Simulation summary

zinc selenide, arsenic on the selenium site by DD-RSH-CAM -> distance from the As atom to its nearest neighbour, Zn (charge +1) 2.45 Å, displacement of the As atom from the lattice site (charge +1) 0.59 Å, distance from the As atom to its nearest neighbour, Zn (charge 0) 2.41 Å, displacement of the As atom from the lattice site (charge 0) 0.07 Å, distance from the As atom to its nearest neighbour, Zn (charge -1) 2.37 Å, displacement of the As atom from the lattice site (charge -1) 0.01 Å